According to ωB97M(2)//PBE0-D3(BJ), the gas-phase reaction TiI → Ti + I (remark: a ground state's spin is unsure) has a bond dissociation enthalpy at 298 K of 279.3 kJ/mol.
At the ωB97M(2)//PBE0-D3(BJ) level, the gas-phase reaction Zn(NiPr2)2 → Zn(NiPr2) + NiPr2 (remark: not checked against measurements) shows a bond dissociation enthalpy at 298 K of 318.7 kJ/mol.
At the ωB97M(2)//PBE0-D3(BJ) level, the gas-phase reaction SiMe3(acac) → SiMe3 + acac (acac: acetylacetonato) (remark: not checked against measurements) shows a bond dissociation enthalpy at 298 K of 413.2 kJ/mol.
According to r2SCAN-D4//PBE0-D3(BJ), the gas-phase reaction Sb(SiMe3)3 → Sb(SiMe3)2 + SiMe3 has a bond dissociation enthalpy at 298 K of 248.8 kJ/mol.
According to ωB97M(2)//PBE0-D3(BJ), the gas-phase reaction Ga(thd) → Ga + thd (thd: 2,2,6,6-tetramethyl-3,5-heptanedionato) (remark: not checked against measurements) has a bond dissociation enthalpy at 298 K of 434.7 kJ/mol.
According to r2SCAN-D4//PBE0-D3(BJ), the gas-phase reaction SnCl3(NH2) → SnCl3 + NH2 (remark: not checked against measurements) has a bond dissociation enthalpy at 298 K of 274.1 kJ/mol.
At the CCSD(T)//PBE0-D3(BJ) level, the gas-phase reaction Ir(iPr-amd)(chd) → Ir(iPr-amd) + chd (chd: 1,3-cyclohexadiene, iPr-amd: N,N'-diisopropylacetamidinato) (remark: not checked against measurements) shows a bond dissociation enthalpy at 298 K of 420.7 kJ/mol.
At the ωB97M-V//PBE0-D3(BJ) level, the gas-phase reaction Cr(C2H4)(CO)5 → Cr(CO)5 + C2H4 (remark: this method missed its lab check) shows a bond dissociation enthalpy at 298 K of 110.7 kJ/mol, a Gibbs energy of reaction at 298 K and 1 bar of 62 kJ/mol, a Gibbs energy of reaction at 500 K and 1 bar of 28 kJ/mol and a Gibbs energy of reaction at 700 K and 1 bar of -4 kJ/mol.
According to ωB97M(2)//PBE0-D3(BJ), the gas-phase reaction MoCl5(NMe2) → MoCl5 + NMe2 (remark: not checked against measurements) has a bond dissociation enthalpy at 298 K of 153.0 kJ/mol.
According to PBE0-D3(BJ), the gas-phase reaction Mo(CO)5(N2) → Mo(CO)5 + N2 (remark: this method missed its lab check) has a bond dissociation enthalpy at 298 K of 86.9 kJ/mol and a reaction entropy at 298 K and 1 bar of 144 J/(mol K).
According to CCSD(T)//PBE0-D3(BJ), the gas-phase reaction BiH2(tBu) → BiH2 + tBu (remark: not checked against measurements) has a bond dissociation enthalpy at 298 K of 182.7 kJ/mol.
According to ωB97M-V//PBE0-D3(BJ), the gas-phase reaction Sc(EtCp)3 → Sc(EtCp)2 + EtCp (remark: not checked against measurements) has a bond dissociation enthalpy at 298 K of 295.2 kJ/mol, a Gibbs energy of reaction at 298 K and 1 bar of 231 kJ/mol, a Gibbs energy of reaction at 500 K and 1 bar of 186 kJ/mol and a Gibbs energy of reaction at 700 K and 1 bar of 141 kJ/mol.
At the r2SCAN-D4//PBE0-D3(BJ) level, the gas-phase reaction WOF4(CO) → WOF4 + CO (remark: this method missed its lab check) shows a bond dissociation enthalpy at 298 K of 31.1 kJ/mol.
At the PBE0-D3(BJ) level, the gas-phase reaction ZnH(OEt) → ZnH + OEt (remark: not checked against measurements) shows a bond dissociation enthalpy at 298 K of 341.9 kJ/mol and a reaction entropy at 298 K and 1 bar of 153 J/(mol K).
At the r2SCAN-D4//PBE0-D3(BJ) level, the gas-phase reaction Hf(MeCp)I3 → Hf(MeCp)I2 + I (remark: not checked against measurements) shows a bond dissociation enthalpy at 298 K of 331.0 kJ/mol.
According to ωB97M-V//PBE0-D3(BJ), the gas-phase reaction Mg(dmae)2 → Mg(dmae) + dmae (dmae: 2-dimethylaminoethoxo) (remark: not checked against measurements) has a bond dissociation enthalpy at 298 K of 495.2 kJ/mol, a Gibbs energy of reaction at 298 K and 1 bar of 430 kJ/mol, a Gibbs energy of reaction at 500 K and 1 bar of 384 kJ/mol and a Gibbs energy of reaction at 700 K and 1 bar of 337 kJ/mol.
At the ωB97M(2)//PBE0-D3(BJ) level, the gas-phase reaction Ta(NtBu)Br3 → Ta(NtBu)Br2 + Br shows a bond dissociation enthalpy at 298 K of 414.2 kJ/mol.
According to r2SCAN-D4//PBE0-D3(BJ), the gas-phase reaction CoCp(CO)(PH3) → CoCp(PH3) + CO (remark: this method missed its lab check) has a bond dissociation enthalpy at 298 K of 195.3 kJ/mol.
At the ωB97M-V//PBE0-D3(BJ) level, the gas-phase reaction BCl2I → BClI + Cl (remark: not checked against measurements) shows a bond dissociation enthalpy at 298 K of 496.6 kJ/mol, a Gibbs energy of reaction at 298 K and 1 bar of 454 kJ/mol, a Gibbs energy of reaction at 500 K and 1 bar of 425 kJ/mol and a Gibbs energy of reaction at 700 K and 1 bar of 396 kJ/mol.
At the ωB97M-V//PBE0-D3(BJ) level, the gas-phase reaction CI2 → CI + I shows a bond dissociation enthalpy at 298 K of 184.0 kJ/mol, a Gibbs energy of reaction at 298 K and 1 bar of 150 kJ/mol, a Gibbs energy of reaction at 500 K and 1 bar of 126 kJ/mol and a Gibbs energy of reaction at 700 K and 1 bar of 102 kJ/mol.
At the ωB97M-V//PBE0-D3(BJ) level, the gas-phase reaction Ru(PhEt)(chd) → Ru(PhEt) + chd (PhEt: ethylbenzene, chd: 1,3-cyclohexadiene) (remark: not checked against measurements; unsure, as CCSD(T) disagrees) shows a bond dissociation enthalpy at 298 K of 337.2 kJ/mol, a Gibbs energy of reaction at 298 K and 1 bar of 274 kJ/mol, a Gibbs energy of reaction at 500 K and 1 bar of 230 kJ/mol and a Gibbs energy of reaction at 700 K and 1 bar of 186 kJ/mol.
At the ωB97M(2)//PBE0-D3(BJ) level, the gas-phase reaction SiH(NMe2)3 → Si(NMe2)3 + H shows a bond dissociation enthalpy at 298 K of 397.8 kJ/mol.
At the ωB97M-V//PBE0-D3(BJ) level, the gas-phase reaction PMe2(NEtMe) → PMe2 + NEtMe (remark: not checked against measurements) shows a bond dissociation enthalpy at 298 K of 293.3 kJ/mol, a Gibbs energy of reaction at 298 K and 1 bar of 235 kJ/mol, a Gibbs energy of reaction at 500 K and 1 bar of 195 kJ/mol and a Gibbs energy of reaction at 700 K and 1 bar of 156 kJ/mol.
At the CCSD(T)//PBE0-D3(BJ) level, the gas-phase reaction Si(NMe2)3(Me-amd) → Si(NMe2)3 + Me-amd (Me-amd: N,N'-dimethylacetamidinato) (remark: not checked against measurements; the program warned about an electronic state) shows a bond dissociation enthalpy at 298 K of 434.7 kJ/mol.
According to r2SCAN-D4//PBE0-D3(BJ), the gas-phase reaction AlEt3(OMe2) → AlEt3 + Me2O (remark: this method missed its lab check) has a bond dissociation enthalpy at 298 K of 83.3 kJ/mol.
According to PBE0-D3(BJ), the gas-phase reaction HfCl3(OSiH3) → HfCl3 + OSiH3 (remark: not checked against measurements) has a bond dissociation enthalpy at 298 K of 562.8 kJ/mol and a reaction entropy at 298 K and 1 bar of 165 J/(mol K).
At the r2SCAN-D4//PBE0-D3(BJ) level, the gas-phase reaction PdCl → Pd + Cl (remark: not checked against measurements) shows a bond dissociation enthalpy at 298 K of 314.3 kJ/mol.
At the ωB97M(2)//PBE0-D3(BJ) level, the gas-phase reaction Hf(tBu)(OMe)3 → Hf(OMe)3 + tBu (remark: not checked against measurements) shows a bond dissociation enthalpy at 298 K of 278.1 kJ/mol.
According to r2SCAN-D4//PBE0-D3(BJ), the gas-phase reaction TiCp(NMe2)3 → Ti(NMe2)3 + Cp (remark: not checked against measurements) has a bond dissociation enthalpy at 298 K of 332.7 kJ/mol.
At the r2SCAN-D4//PBE0-D3(BJ) level, the gas-phase reaction Ga(iPr-fmd)3 → Ga(iPr-fmd)2 + iPr-fmd (iPr-fmd: N,N'-diisopropylformamidinato) (remark: not checked against measurements) shows a bond dissociation enthalpy at 298 K of 336.4 kJ/mol.
At the r2SCAN-D4//PBE0-D3(BJ) level, the gas-phase reaction MnCp(CO)2(PMe3) → MnCp(CO)(PMe3) + CO (remark: this method missed its lab check) shows a bond dissociation enthalpy at 298 K of 243.4 kJ/mol.
At the r2SCAN-D4//PBE0-D3(BJ) level, the gas-phase reaction HfCl3(OtBu) → HfCl3 + OtBu (remark: not checked against measurements) shows a bond dissociation enthalpy at 298 K of 506.8 kJ/mol.